Crystal; Symmetry; Case; Functional; Remark; Result
CuZn2GaTe4; P2221; interstitial H; r2SCAN, against HSE06's band edges; -; "donor transition level below the conduction band minimum 0.64 eV; energy of the defect's acceptor level (E_VBM = 0) 0.79 eV; depth of the deepest CTL from the closest band edge 0.64 eV; E_f(H_i⁺, E_F = E_VBM) 1.22 eV"
Pd3Tl2Se4; Fmmm; H interstitial defect; a hydrogen-like model (on r2SCAN+rVV10's band mass); a hydrogen-like estimate; "donor transition level below the conduction band minimum 0.01 eV; depth of the deepest CTL from the closest band edge 0.01 eV"
Al3GaO6; Cm; Au interstitial defect; r2SCAN, against HSE06's band edges; -; "donor transition level below the conduction band minimum 1.30 eV; energy of the defect's acceptor level (E_VBM = 0) 4.40 eV; depth of the deepest CTL from the closest band edge 1.30 eV"
AgPN2; I-42d; Pd incorporated on the Ag sublattice; r2SCAN, against HSE06's band edges; -; "donor transition level below the conduction band minimum 2.53 eV; energy of the defect's acceptor level (E_VBM = 0) 2.53 eV; depth of the deepest CTL from the closest band edge 0.84 eV; photon energy at the acceptor emission maximum 2.06 eV; classical barrier for nonradiative carrier capture 2.31 eV"